Simulation summary

compound  system  functional  remark  result
clean TiN(100) surface  MoO2Cl2 adsorbed on a full inhibitor layer of iodoethane (bound by EtI → C2H5* + I*; 1.7 per nm²), 1.78 nm² cell, gas at 10 Pa  transition-state theory on optB88-vdW//r2SCAN+rVV10  not checked against measurements; with estimated vibrations  log10 of the equilibrium site occupancy (fraction of sites) by the intact molecule at 400 °C, neglecting reactions 0.0
amorphous HfO2 with 6.7 OH per nm², carrying the product of Ru(chd)(CO)3 → Ru(chd)(CO)2* + CO  H2 adsorbed, 1.19 nm² cell, gas at 10 Pa  transition-state theory on rev-vdW-DF2//r2SCAN+rVV10  not checked against measurements; one patch of a glass that a learned potential made  log10 of the equilibrium site occupancy (fraction of sites) by the intact molecule at 250 °C, neglecting reactions -7.9